formula  space group  system  functional  remark  ⁶⁹Ga isotropic hyperfine coupling [MHz]  ⁶⁹Ga anisotropic hyperfine parameter b (A∥ = a + 2b) [MHz]
beta-Ga2O3  -  Ca_Ga-Ga_i complex, charge +1, spin 1/2, on the Ga site with 6 O at a mean 2.00 Å, about C1 symmetry, nucleus: Ga with 4 O at 1.82 to 2.12 Å and 1 Ga at 2.47 Å, part of the defect and with the most spin  PBEsol on HSE06 geometries  this charge is never the stable one; the isotropic part lacks core polarization  1800  52.7
wurtzite GaN  P63mc  Fe on Ga's site next to Sc on Ga's site, charge 0, spin 5/2, about C1 symmetry, nucleus: Ga with 4 N at 1.93 to 1.96 Å, 3.21 Å from the atom with the most spin  HSE  the isotropic part lacks core polarization  7.31  1.09